Calculated properties

We ran rev-vdW-DF2 on Al(C2H5)Cl2 adsorbed on Al-terminated theta-CuAl2(001) and found that its shortest Al_ads–Al_surf distance is 2.61 Å, its minimum bond length from adsorbed-species chlorine to surface aluminum is 2.42 Å, its intra-adsorbate Al–C bond length is 1.97 Å, its adsorbate C–C bond length is 1.54 Å and its longest intra-adsorbate Al-Cl bond length is 2.30 Å.
We ran rev-vdW-DF2 on AlHI adsorbed on Al-terminated γ-TiAl(110) (remark: some starts fell apart, so it may be short-lived) and found that its shortest Al_ads–Al_surf distance is 2.58 Å, its minimum bond length from adsorbed-species aluminum to surface titanium is 2.60 Å, its minimum bond length from adsorbed-species hydrogen to surface aluminum is 1.76 Å, its intra-adsorbate Al–H bond length is 1.79 Å and its intra-adsorbate Al–I bond length is 2.54 Å.